Simulation summary

* rhombohedral CBiO3 [R-3m]: rVV10 ΔEf -1.4 eV per atom
* trigonal B3P2Sb [P3m1]: r2SCAN+SOC ΔEf -0.1 eV per atom